PBEsol gives Ra2ZnBi2 [Ibam] a mean atomic volume of 39.0 Å³/atom.

HSE06 gives the neutral O_i defect in ThFeH6 [R-3m, No. 166] (32-atom supercell) a calculated largest energy gap near the Fermi level of 3.286 eV and a calculated E_LUMO − E_HOMO of 3.286 eV.

PBEsol gives MgYAu4Zn2 [R-3m, No. 166] a formation enthalpy of -0.52 eV atom⁻¹.

OFR2 predicts that the Ag_Pd defect in Pd2AuZn3 [P4/mmm, No. 123] (25% Ag substitution) has a DOS within ~0.4 eV of EF of 0.309 states/eV per atom.

r2SCAN+SOC gives Zr substituting for Ta (site 3 of 3) in Ta5W3 [P4/mmm] (1 in 20) a ΔE_sub of 0.80 eV.

LDA predicts that the (010) surface of Ni3CuSn3 [Cm] (10.1 Å film) has a calculated VBM–CBM gap of 0.00 eV.

r²SCAN gives ScAuOSe [P21, No. 4] a lattice parameter a of 5.472 angstrom, a lattice constant b of 5.463 angstrom and a lattice parameter c of 10.61 angstrom.

HSE06+D3 gives a nanosheet of Sr2TeBr2 [R-3m, No. 166] (layer count 3) (remark: doubtful: the cell may not be fully relaxed) a thickness d from the bottommost to the topmost atom of 26.68 angstrom and a mean interlayer distance of 9.894 angstrom.

PBEsol gives RuCu2Al6(0001) surface [P-3m1, No. 164] (thickness t = 10.2 Å) a calculated VBM–CBM gap of 0.00 eV.

r²SCAN gives Zr substituting for Ti in Hf2TiGeO8 [Pmmm] (1 in 4) a ΔE_sub of -0.98 eV.

PBEsol gives Zr6GaBi2 [P-62m, No. 189] a bulk elastic modulus of 112 GPa.

OFR2 gives Hf2WSi2 [P4/mbm, No. 127] a formation enthalpy of -0.71 eV atom⁻¹.

HSE06 gives EuI2(010) surface [Pbca, No. 61] (thickness t = 14.8 Å) an electron affinity (EA) of 2.88 eV.

PBEsol+SOC predicts that the Sn_Sb defect in Sr4PSbI2 [P2/m, No. 10] (1 out of 4) has a total spin moment per cell of 0.928 μ_B, a maximum local spin moment of 0.227 μ_B and a magnitude of the largest atomic orbital magnetic moment of 0.009 μ_B.

HISS gives SnTe2 [P-3m1, No. 164] a DOS within ~0.2 eV of EF of 0.433 states/eV per atom and an avg. Fermi velocity vF of 9.729 10⁵ m/s.

AK13 gives the neutral V_Al defect (site 1 of 3) in ordered In0.5Ga0.125Al0.375P [Pm, No. 6] (32-atom supercell) (remark: doubtful: the moment doesn't fit the electron count, so bands are partly filled on this k-mesh) a total spin moment per cell of 2.566 μ_B and a maximum local spin moment of 0.385 μ_B.

PBEsol gives Sc3S2 [R-3c, No. 167] a DOS within ~0.2 eV of EF of 0.772 states/eV per atom, a G_VRH of 36.00 GPa, a Young's modulus (Voigt–Reuss–Hill average) of 95.79 GPa, a C11 of 142.5 GPa, a C12 of 70.00 GPa and a C13 of 68.18 GPa.

r²SCAN predicts that the Sn_Al defect in UFe8Al4 [C2/m, No. 12] (1 out of 8) (remark: doubtful) has a DOS within ~0.4 eV of EF of 0.712 states/eV per atom, a degree of spin polarisation around EF of -40.59 %, a total spin moment per cell of 29.73 μ_B and a maximum local spin moment of 2.574 μ_B.

HSE06+D3(BJ) predicts that the I_Se defect (site 1 of 3) in ordered PtSSe0.6Te0.4 [P3m1, No. 156] (1 out of 9) (remark: doubtful: it relaxed to a cell whose proportions differ from the given one's by over 8%) has a ΔE_sub of 0.64 eV.

HISS predicts that PbClBr(110) surface [Pnma, No. 62] (thickness t = 7.8 Å) (remark: doubtful: it includes the strain energy of another functional's geometry) has a surface formation energy of 0.14 J/m^2.

r²SCAN predicts that BaAlInPo4 [I222] has a bulk elastic modulus of 22 GPa.

PBEsol predicts that Ti2W3 [R-3m] has a mean atomic volume of 15.6 Å³/atom.

r²SCAN gives Al substituting for Ge (site 2 of 2) in Y8Ge5S [I-4] (1 in 10) a ΔE_sub of 1.61 eV.

LAK predicts that the neutral O_i defect in ScCu2InO4 [R-3m, No. 166] (32-atom supercell) has a maximum local spin moment of 0.458 μ_B.